Calculations on C18H30Ag6N4O18S2 (P-1) with r2SCAN+rVV10 yield a ∂E$_{g}$/∂p of -174 meV/GPa, a theoretical band gap volume deformation potential of 3.92 eV, a theoretical volume deformation potential of the minimum direct band gap of 3.55 eV and a bulk modulus of 22.5 GPa.

With r2SCAN+rVV10, we obtain for K$_{6}$AlTe$_{4}$Cl (#186) a convex hull distance ΔE$_{hull}$ of 0.0 meV atom⁻¹, a cohesive energy of the solid of 3.10 eV per atom, a mass per unit volume of 3.16 g/cm3 and a formation enthalpy with spin-orbit coupling of -1.374 eV per atom.

Calculations on Sr$_{3}$Fe$_{2}$MoO$_{9}$ (#164) with r2SCAN+U yield a ∂E$_{g}$/∂p of -19.3 meV/GPa, a theoretical band gap volume deformation potential of 3.09 eV, a theoretical volume deformation potential of the minimum direct band gap of 3.08 eV, a logarithmic derivative of the magnetic moment with respect to volume of 0.06 and a bulk modulus of 160 GPa.

With r2SCAN, we obtain for Pd$_{2}$Au$_{2}$Zn (#139) a C11 of 203 GPa, a C12 of 126 GPa, a C13 of 151 GPa, a C33 of 188 GPa, a C44 of 63.9 GPa and a C66 of 48.8 GPa.

Calculations on LaRuGa4 (Pmma) with r2SCAN yield a mean atoms-in-molecules (AIM) charge on La of 1.41 e, a mean atoms-in-molecules (AIM) charge on Ru of -1.01 e and a mean atoms-in-molecules (AIM) charge on Ga of -0.10 e.

Calculations on tetragonal ScTaNi4Al2 (P4/mmm) with r2SCAN yield an ε″ (interband, 0.5 eV) of 56, an ε″ (interband, 0.75 eV) of 40, an ε″ (interband, 1 eV) of 28, an ε″ (interband, 1.25 eV) of 17, an ε″ (interband, 1.5 eV) of 12 and an ε″ (interband, 2 eV) of 12.

Calculations on SrCu$_{2}$GeS$_{4}$ (#5) with r2SCAN yield a B/G ratio of 2.10, a longitudinal elastic wave velocity (v$_{l}$) of 4.26 km/s, a shear wave velocity of 2.30 km/s, a mean sound velocity v$_{m}$ of 2.57 km/s, a Θ$_{D}$ of 276 K and a κ$_{ph}$,min of 0.64 W m⁻¹ K⁻¹.

Calculations on ScSeCl (#59) with r2SCAN+rVV10 yield an in-plane effective electron mass m*$_{e}$,∥ of 1.3 m₀, an electron DOS mass m$_{de}$ of 3.1 m₀, a N$_{c}$ at 300 K of 1.3e+20 cm^-3, an energy difference between the first and second conduction bands of 0.00 eV, a hole effective mass m$_{p}$* of 0.58 m₀ and a m$_{h}$* (∥ layers) of 0.39 m₀.

Calculations on CsCr2ThO8 (P-1) with r2SCAN+U yield a per-atom electron population of the occupied Cs(5p) states of 6.0, a DOS-weighted average of E − E$_{VBM}$ over occupied Cs 5p states of -7.84 eV, a per-atom electron population of the occupied Cr(3d) states of 3.9, a DOS-weighted average of E − E$_{VBM}$ over occupied Cr 3d states of -5.40 eV, a per-atom electron population of the occupied Th(6d) states of 1.3 and a DOS-weighted average of E − E$_{VBM}$ over occupied Th 6d states of -4.76 eV.

Calculations on Ho$_{4}$Co$_{3}$Ga$_{16}$ (#123) with r2SCAN yield a C$_{abs}$/V of a small sphere in water (400–700 nm) of 9.4 μm²/μm³ and a C$_{abs}$/V of a small sphere in water (700–1350 nm) of 3.3 μm²/μm³.

With r2SCAN, we obtain for Na2MnS3 (C2/m) a theoretical bandgap of 1.07 eV.

Calculations on Rb$_{2}$NiMnSe$_{4}$ (#70) with r2SCAN+rVV10 yield a magnetization M of 0.00 Bohr magnetons per atom.

With r2SCAN+rVV10, we obtain for RbIn$_{2}$AcCl$_{6}$ (#146) a mean atoms-in-molecules (AIM) charge on Rb of 0.86 e, a mean atoms-in-molecules (AIM) charge on In of 0.78 e, a mean atoms-in-molecules (AIM) charge on Ac of 2.25 e and a mean atoms-in-molecules (AIM) charge on Cl of -0.78 e.

With r2SCAN, we obtain for Cu3SiS4 (I-42m) an electric field gradient V$_{zz}$ at Si of 0.00 ×10²¹ V/m², an electric field gradient V$_{zz}$ at S of 9.27 ×10²¹ V/m², a η$_{Q}$(S) of 0.02, a S quadrupolar coupling magnitude of 15.6 MHz and a max. NQR freq. (S) of 7.78 MHz.

With r2SCAN+U+rVV10, we obtain for KPb$_{2}$MnBr$_{8}$ (#10) a formation energy of -1.09 eV per atom.

Calculations on La$_{3}$Pt$_{4}$Ga$_{7}$ (#12) with r2SCAN yield a hyperbolic window width of 0.00 eV and an average interband contribution to Im(ε) in the 800–2500 nm range of 49.

Calculations on Ru$_{4}$Ga$_{3}$Ge (#47) with r2SCAN yield an ε″ (interband, 0.5 eV) of 37, an ε″ (interband, 0.75 eV) of 11, an ε″ (interband, 1 eV) of 5.1, an ε″ (interband, 1.25 eV) of 2.9, an ε″ (interband, 1.5 eV) of 2.5 and an ε″ (interband, 2 eV) of 6.2.

With r2SCAN, we obtain for Sr2MgCu6Zn (C2/m) a mean Bader basin volume V$_{Bader}$ of Sr of 21.0 Å³, a mean Bader basin volume V$_{Bader}$ of Mg of 9.4 Å³, a mean Bader basin volume V$_{Bader}$ of Cu of 21.1 Å³ and a mean Bader basin volume V$_{Bader}$ of Zn of 20.0 Å³.

Calculations on CsLiHg$_{2}$Br$_{6}$ (#148) with r2SCAN+rVV10 yield an electron DOS mass m$_{de}$ of 0.54 m₀, a N$_{c}$ at 300 K of 9.8e+18 cm^-3, an energy difference between the first and second conduction bands of 0.69 eV, a hole effective mass m$_{p}$* of 3.0 m₀, a valence-band density-of-states effective mass of 10 m₀ and an effective density of states in the valence band at 300 K of 8.1e+20 cm^-3.

Calculations on YBiSe3 (P21/m) with HSE06 yield a theoretical bandgap of 1.92 eV.

Calculations on Hf5MnZn4 (P4/mmm) with r2SCAN yield a V/N of 17.3 A^3/atom.

With r2SCAN, we obtain for Y$_{3}$NiRu (#59) an electric field gradient V$_{zz}$ at Ni of -2.89 ×10²¹ V/m², a η$_{Q}$(Ni) of 0.36, a Ni quadrupolar coupling magnitude of 11.3 MHz, a max. NQR freq. (Ni) of 5.79 MHz, an electric field gradient V$_{zz}$ at Ru of 6.21 ×10²¹ V/m² and a η$_{Q}$(Ru) of 0.47.

Calculations on Pd$_{4}$Au$_{3}$Ga$_{2}$ (#12) with r2SCAN yield a theoretical bandgap of 0.00 eV.

With r2SCAN, we obtain for WCrMn (Imma) a density of states at the Fermi level with spin-orbit coupling of 0.96 per eV per atom and an atomisation energy per atom including spin-orbit effects of 4.57 eV per atom.

Calculations on EuCuScTe$_{3}$ (#63) with r2SCAN+rVV10 yield a formation energy of -1.29 eV per atom.

With r2SCAN+rVV10, we obtain for Na$_{2}$SnCl$_{6}$ (#14) a convex hull distance ΔE$_{hull}$ of 0.0 meV atom⁻¹, a cohesive energy of the solid of 3.17 eV per atom, a mass per unit volume of 2.89 g/cm3 and a formation enthalpy with spin-orbit coupling of -1.661 eV per atom.

With r2SCAN+U, we obtain for Ra2La4CuPtO10 (Cmmm) a theoretical bandgap of 1.65 eV.

Calculations on the 193Ir Mössbauer resonance in YIrPdSi$_{2}$ (#119) with r2SCAN yield an Ir isomer shift relative to Ir metal of -0.13 mm/s.

Calculations on MgInAlS4 (I-4) with r2SCAN yield an energy separation ΔE to the next valence band of 0.24 eV.

Calculations on InGaS$_{2}$ (#140) with r2SCAN shifted to the HSE06 gap yield a static refractive index n(0) of 3.04, an optical permittivity ε$_{opt}$ of 9.23, a refractive index at 589 nm of 2.93, an optical anisotropy Δn in the long-wavelength limit of 0.829, a birefringence (λ = 589 nm) of 0.097 and a threshold energy for direct absorption of 1 per micrometer of 1.52 eV.

With HSE06, we obtain for RbTl(CO$_{3}$)$_{2}$ (#15) a theoretical bandgap of 3.31 eV.

With r2SCAN, we obtain for Sr$_{3}$Ga$_{4}$ (#71) a C44 of 25.9 GPa, a C55 of 24.4 GPa and a C66 of 28.4 GPa.